Calculated properties

tetragonal LaAuAs [I4_1md, no. 109] by DFT-PBEsol → lowest optical-branch frequency at the BZ center (negative for an imaginary mode) -28.21 cm^-1
LaAgTe [P4/nmm] by PET-OMat-S (machine-learned potential) → Hill shear modulus 15.08 GPa, Hill-averaged Young's modulus 41.30 GPa, elastic modulus C11 78.28 GPa, elastic modulus C12 53.30 GPa, elastic modulus C13 38.03 GPa, elastic modulus C33 65.29 GPa
hexagonal La2Ni2GeAs [P-6m2, no. 187] by DFT-r2SCAN → atomic volume 20.9 Å^3/atom
MnHfF6 [Fm-3m] by PET-OMat-S (machine-learned potential) → atomic volume 17.8 Å^3/atom
tetragonal HfPd6Zn [P4/mmm, no. 123] by HISS → atomic volume 15.3 Å^3/atom
tetragonal MgSnN2 [I-42d, no. 122] by PET-OMAD-S (machine-learned potential) → bulk modulus B_0 126 GPa
monoclinic Cu2SiS3, ε_biax = +1.5% in the (001) plane by CHGNet 0.3.0 (machine-learned potential) → energy relative to the unstrained structure 1.665 meV atom⁻¹, average in-plane stress (tensile positive) 1.086 GPa
rhombohedral KAg2YCl6 [R-3, no. 148] by DFT-PBEsol (remark: without LO-TO splitting) → top zone-centre optical mode 252 cm^-1
orthorhombic CuGeO3 [Pmma, no. 51], uniaxially strained by -1.5% along [010] by TPSSh (remark: not the ground state) → net magnetization 0.20 μB/atom
trigonal MgMoTeO6 [P312, no. 149] by mBEEF → orientationally averaged effective hole mass (harmonic average) 1.398 m_e
AuAgF6 [R-3] by DFT-HSE06 (remark: doubtful: two programs disagree under PBEsol) → atomic volume 18.0 Å^3/atom
Y3GaAlSb5 [R3m] by DFT-r2SCAN → theoretical min. direct gap 0.553 eV
monoclinic MgZn4Se4Te [Cm, no. 8] by DFT-r2SCAN → lattice constant a 13.65 Å, b 4.113 Å, lattice parameter c 10.07 Å, density 4.932 g/cm3, mean NN distance 2.481 Å, conventional-cell β 119.7 deg
orthorhombic Mg3ZrTi2Pd6 [Immm, no. 71] by r2SCAN+SOC → density of electronic states g(E) within roughly 0.4 eV on either side of the Fermi level 0.723 states/eV per atom
hexagonal Mg3Ir2RuIn3 [P-62m, no. 189] by MS-PBEl → atomic volume 17.5 Å^3/atom
rhombohedral Ni2Co3 [R-3m, no. 166] by DFT-r2SCAN (remark: without LO-TO splitting) → top zone-centre optical mode 287 cm^-1